Simulation summary

Compound	Method	Remark	Result
cubic barium fluoride (110) grown on wurtz-stannite Cu₂MgSiS₄(010)	r²SCAN+rVV10	-	work of separation 0.376 J/m²; shortest distance across 1.91 Å; interface dipole -1.48 eV
CrB-type tantalum monoboride (010) grown on cubic aluminum phosphide (110)	r²SCAN+rVV10	this method failed a lab check: work of separation	work of separation 3.43 J/m²
hexagonal YCu₅(101̄0) grown on monoclinic boron carbide (010)	r²SCAN+rVV10	this method failed a lab check: work of separation	work of separation 3.76 J/m²
P21/m Nb2Se3(10-1) on P63/mmc Mg(0001), fit 2	r²SCAN+rVV10	-	work of separation 0.787 J/m²; shortest distance across 2.61 Å; contact potential 0.993 eV
tetragonal molybdenum dioxide (100) grown on orthorhombic lithium triborate (100)	r²SCAN+rVV10	this method failed a lab check: work of separation	work of separation 1.04 J/m²
P63/mmc Sr(10-10) on P-3m1 CaMg2Bi2(10-11)	r²SCAN+rVV10	this method failed a lab check: work of separation	work of separation 0.684 J/m²
trigonal hafnium diselenide (0001) grown on cubic iron monosilicide (100)	r²SCAN+rVV10	-	work of separation 0.916 J/m²; shortest distance across 2.35 Å; interface dipole 0.516 eV
Pm-3m BaSnO3(100) on P4/nmm AcOBr(001)	r²SCAN+rVV10	-	work of separation 0.483 J/m²; shortest distance across 2.88 Å; interface dipole 1.22 eV
cubic Ba₃SnO(111) grown on hexagonal boron nitride (0001)	r²SCAN+rVV10	this method failed a lab check: work of separation	work of separation 0.595 J/m²
α-Cr₂O₃(0001) grown on cubic indium phosphide (111)B	r²SCAN+rVV10	-	work of separation 1.19 J/m²; shortest distance across 2.12 Å; interface dipole -0.791 eV
trigonal calcium metaantimonate (101̄1) grown on orthorhombic InGaN₂(010) [wurtzite (10-10)], fit 3	r²SCAN+rVV10	-	work of separation 1.35 J/m²; shortest distance across 2.07 Å; interface dipole 0.664 eV
rhombohedral magnesium titanate (0001) grown on hexagonal molybdenum diselenide (0001)	r²SCAN+rVV10	-	work of separation 0.421 J/m²; shortest distance across 2.85 Å; interface dipole 0.259 eV
hexagonal cadmium selenide (101̄0) grown on cubic lanthanum phosphide (100)	r²SCAN+rVV10	-	work of separation 0.726 J/m²; shortest distance across 2.59 Å; interface dipole 1.28 eV
Fm-3m Pt(100) on R-3m NaRhO2(10-14)	r²SCAN+rVV10	this method failed a lab check: work of separation	work of separation 2.09 J/m²
hexagonal copper(I) iodide (101̄0) grown on cubic strontium selenide (100), fit 2	r²SCAN+rVV10	-	work of separation 0.498 J/m²; shortest distance across 2.32 Å; interface dipole 1.65 eV
L10 NbIr(100) grown on hexagonal ruthenium(0001), fit 3	r²SCAN+rVV10	-	work of separation 4.76 J/m²; shortest distance across 2.48 Å; contact potential -0.526 eV